Compound; Space group; Method; Result
TlCo2Br6; C2/c; r2SCAN+U+rVV10; Br 4p-band center vs. VBM (occupied states) -2.45 eV
Li4DyEr3S8; R-3m; r2SCAN; formation energy per atom -2.13 eV/atom